First-principles data

| Crystal | Symmetry | Case | Theory | Remark | Result |
|---|---|---|---|---|---|
| tetragonal Cr2FeGaN | P4/mmm | neutral gallium-on-chromium antisite defect, simulation box of 30 atoms | r²SCAN | doubtful | total magnetic moment per cell 36.82 μ_B; maximum local spin moment 2.461 μ_B |
| Ni2Cu4Al | R3m | (11-20) surface, 3.8 Å film | r²SCAN | - | calculated bandgap 0.00 eV |
| orthorhombic YCuO3 | Pnma | (1 0 0)-oriented surface, film thickness 6.2 Å | PBEsol+U | doubtful: it includes the strain energy of another functional's geometry | γ_surf 1.22 J/m2 |
| rhombohedral barium bismuth oxide | - | (11-20)-oriented surface, film thickness 9.3 Å | r²SCAN | - | calculated smallest direct gap 1.276 eV |